Computed values

RhCo in P4/mmm, No. 123 by LDA (remark: doubtful: the cells may be in different spin or electronic states, so their differences needn't come from the stated change) -> energy per atom referenced to the R-3m atomic arrangement -23.72 meV/atom
L10 PtPd in P4/mmm by rSCAN (remark: doubtful: it includes the strain energy of another functional's geometry) -> energy per atom referenced to the R-3m atomic arrangement 7.628 meV/atom
PtAu in Imma by PBE (remark: doubtful: it includes the strain energy of another functional's geometry) -> energy per atom referenced to the R-3m atomic arrangement 28.41 meV/atom
AuAg in Fd-3m, No. 227 by PET-OMat-S (machine-learned potential) -> energy per atom referenced to the R-3m atomic arrangement 0.129 meV/atom
ordered PbSe0.5Te0.5 in C2/m, No. 12, P2/m order with 50% unlike pairs by PBE -> energy per atom referenced to the R-3m atomic arrangement -0.001 meV/atom
CoAl (cobalt aluminide) in R-3m, No. 166, C2/m order by optB88-vdW (remark: doubtful: it includes the strain energy of another functional's geometry) -> energy per atom referenced to the R-3m atomic arrangement -0.003 meV/atom
ordered Sc0.5In0.5N in Fd-3m, No. 227 by LDA (remark: doubtful: it includes the strain energy of another functional's geometry) -> energy per atom referenced to the R-3m atomic arrangement 4.115 meV/atom
LiGaO2 in Fd-3m by PBE (remark: doubtful: it includes the strain energy of another functional's geometry) -> energy per atom referenced to the R-3m atomic arrangement 1.854 meV/atom